Simulation summary

We ran ensemble Monte Carlo (on r²SCAN's valleys corrected by HSE06, with an input set by hand) on Cu₂BeGeS₄ in No. 121 (bands: hse06, direction: fastest, kelvin: 300, field: 100, length: 50, screening: 0.0072) (remark: with an input chosen by hand) and found that its MC-simulated electron mobility μ_n along the applied field is 380 cm²/(V s). When BeGeAs2 in I-42d (bands: hse06, direction: fastest, kelvin: 300, field: 100, length: 50, height: 0.6) is calculated with ensemble Monte Carlo (on r²SCAN's valleys corrected by HSE06, with an input set by hand) (remark: with an input chosen by hand), the MC-simulated electron mobility μ_n along the applied field is 650 cm²/(V s). When HgBeTe2 in I-42d (bands: hse06, direction: fastest, kelvin: 300, field: 100, length: 50) is calculated with ensemble Monte Carlo (on r²SCAN's valleys corrected by HSE06), the MC-simulated electron mobility μ_n along the applied field is 640 cm²/(V s). When Ag₂CdSiTe₂Se₂ in No. 5 (bands: hse06, direction: fastest, kelvin: 300, field: 20, length: 50, alpha: 5, height: 0.17) is calculated with ensemble Monte Carlo (on r²SCAN's valleys corrected by HSE06, with an input set by hand) (remark: with an input chosen by hand), the MC-simulated electron mobility μ_n along the applied field is 840 cm²/(V s). When scheelite-type strontium tungstate (bands: hse06, direction: fastest, kelvin: 300, field: 300, length: 50, deformation: 0.5) is calculated with ensemble Monte Carlo (on r²SCAN's valleys corrected by HSE06, with an input set by hand) (remark: with an input chosen by hand), the MC-simulated electron mobility μ_n along the applied field is 4 cm²/(V s). We ran ensemble Monte Carlo (on r²SCAN's valleys corrected by HSE06) on lead bismuth oxybromide in No. 107 and found that its MC-simulated electron mobility μ_n along the applied field is 110 cm²/(V s), its electron ⟨E⟩ at 100 kV/cm is 0.057 eV, its electron ⟨v⟩ over the first 50 nm travelled at F = 100 kV/cm is 0.79 10⁷ cm/s and its v_drift (electrons, F = 100 kV/cm) is 0.82 10⁷ cm/s. When pyrochlore Lu2Ti2O7 in Fd-3m (bands: hse06, direction: fastest, kelvin: 300, field: 300, length: 50, mass: 1.75) is calculated with ensemble Monte Carlo (on r²SCAN's valleys corrected by HSE06, with an input set by hand) (remark: with an input chosen by hand, with imaginary phonons left out), the MC-simulated electron mobility μ_n along the applied field is 11 cm²/(V s). We ran Monte Carlo on r²SCAN's valleys on ZnSiAsP in No. 24 (bands: r2scan, direction: fastest, kelvin: 300, field: 100, length: 50) and found that its MC-simulated electron mobility μ_n along the applied field is 670 cm²/(V s). We ran ensemble Monte Carlo (on r²SCAN's valleys corrected by HSE06) on Zn₂SiS₄ in No. 82 (bands: hse06, direction: fastest, kelvin: 300, field: 100, length: 50) and found that its MC-simulated electron mobility μ_n along the applied field is 240 cm²/(V s). When Ag2HgSiS4 in I-42m (bands: hse06, direction: fastest, kelvin: 300, field: 100, length: 50, screening: 0.0232) is calculated with ensemble Monte Carlo (on r²SCAN's valleys corrected by HSE06, with an input set by hand) (remark: with an input chosen by hand), the MC-simulated electron mobility μ_n along the applied field is 840 cm²/(V s). We ran ensemble Monte Carlo (on r²SCAN's valleys corrected by HSE06) on Mg₃ZnO₄ in No. 221 and found that its MC-simulated electron mobility μ_n along the applied field is 320 cm²/(V s), its electron ⟨E⟩ at 300 kV/cm is 0.094 eV, its electron ⟨v⟩ over the first 50 nm travelled at F = 300 kV/cm is 1.77 10⁷ cm/s and its v_drift (electrons, F = 300 kV/cm) is 1.84 10⁷ cm/s. When SiAs4Se8 in F-43m (bands: hse06, direction: fastest, kelvin: 300, field: 100, length: 50, mass: 0.5) is calculated with ensemble Monte Carlo (on r²SCAN's valleys corrected by HSE06, with an input set by hand) (remark: with an input chosen by hand, with imaginary phonons left out), the MC-simulated electron mobility μ_n along the applied field is 46 cm²/(V s).